Gd6WO12 (space group R-3) by r2SCAN meta-GGA → hole mass (in the ab plane) 4.5 m_e, hole mass (along c) 11 m_e
BaCu4P10 (space group R3m, no. 160) by r2SCAN meta-GGA → hole mass (in the ab plane) 0.40 m_e, hole mass (along c) 0.74 m_e
LaCr3(BO3)4 (space group R32, no. 155) by r²SCAN+U → hole mass (in the ab plane) 3.8 m_e, hole mass (along c) 3.5 m_e
Dy2GeTaN5 (space group Cmc2_1, no. 36) by r2SCAN meta-GGA → hole mass (along c) 0.61 m_e, hole mass (along a) 0.82 m_e, hole mass (along b) 1.8 m_e
Cs3Pm(PO4)2 (space group P-3m1, no. 164) by r2SCAN meta-GGA → hole mass (in the ab plane) 9.6 m_e, hole mass (along c) 5.4 m_e
Na2Cd(SO4)2 (space group C2/c, no. 15) by r2SCAN meta-GGA → hole mass (at 9° from [10−1]) 2.2 m_e, hole mass (at 18° from [101]) 3.2 m_e, hole mass (along b) 7.9 m_e
Cd2MnS3 (space group Cm, no. 8) by r2SCAN meta-GGA → hole mass (along a) 1.7 m_e, hole mass (normal to the ab plane) 1.8 m_e, hole mass (along b) 9.7 m_e
K3YU2Te6 (space group C2/m, no. 12) by r²SCAN+rVV10 → hole mass (along a) 4.5 m_e, hole mass (along b) 4.7 m_e
C3H10NO5P (space group P2_1/c, no. 14) by r²SCAN+rVV10 → hole mass (at 9° from the normal to the bc plane) 7.0 m_e, hole mass (at 9° from c) 12 m_e, hole mass (along b) 16 m_e
AgBiCr2O8 (space group I-4) by r2SCAN meta-GGA → hole mass (in the ab plane) 5.2 m_e, hole mass (along c) 26 m_e
LiClO2 (space group P4_2/ncm, no. 138) by r²SCAN+rVV10 → hole mass (in the ab plane) 3.2 m_e
PbAmI4 (space group C2/m, no. 12) by r²SCAN+rVV10 → hole mass (along b) 1.0 m_e, hole mass (at 29° from [101]) 17 m_e